At the r2SCAN level, orthorhombic rhodium tin germanide Rh8SnGe2 (space group Immm) shows a reflectance (450 nm) of 64 %, a reflectance (550 nm) of 65 %, a reflectance (633 nm) of 67 % and a reflectance (650 nm) of 67 %.
According to r2SCAN, orthorhombic intermetallic AgAuZn (space group Imm2) has a reflectance (450 nm) of 62 %, a reflectance (550 nm) of 79 %, a reflectance (633 nm) of 88 % and a reflectance (650 nm) of 89 %.
At the r2SCAN level, AgZn5Al4 (space group C2/m) shows a reflectance (450 nm) of 78 %, a reflectance (550 nm) of 78 %, a reflectance (633 nm) of 82 % and a reflectance (650 nm) of 83 %.
At the r2SCAN level, rhombohedral intermetallic CoPdSn4 (space group R-3m) shows a reflectance (450 nm) of 55 %, a reflectance (550 nm) of 50 %, a reflectance (633 nm) of 61 % and a reflectance (650 nm) of 62 %.